Calculated properties

Within BEEF-vdW against the same mixture relaxed again, FeTeTi in F-43m (compare: mixture) is found to have a BEEF-vdW decomposition energy ΔEd (compound minus competing-phase mixture) of 44 meV atom⁻¹. Mg2O6PbZr in R3 was studied in r²SCAN, where its net magnetization equals 0.0 μ_B/atom. Within r²SCAN, C4TiVW2 in R-3m is found to have a V/N of 10 A^3/atom. Within r²SCAN, ScTi2GeN2 in R-3m is found to have a V/N of 12 A^3/atom. Within r²SCAN, Fe3Pd in P4/mmm is found to have a D_calc of 8.89 g cm⁻³, an E_compound − E_competing phases of 7 meV atom⁻¹, a cohesive energy (E_coh) of 4.59 eV atom⁻¹ and a total density of states (TDOS) at EF of 0.46 per eV per atom. Within RPA on RPBE's orbitals, for r2SCAN's lowest face, AlB2-type ScB2 in P6/mmm is found to have a RPA surface energy of 2.60 J/m2. O13Sc2Ti5 in Cmcm was studied in r²SCAN, where its ε_inf equals 5.25, its lowest optical phonon frequency at Γ equals 52 1/cm and its frequency of the highest optical mode at the Γ point (LO–TO splitting included) equals 848 1/cm. the AgKLi2O7P2(0 0 1) surface in P2_1 was studied in r2SCAN+rVV10 (remark: about 0.5 eV less on a face of like energy), where its electron affinity Eea calculated with a semilocal XC functional equals 1.43 eV and its semilocal IP equals 5.08 eV.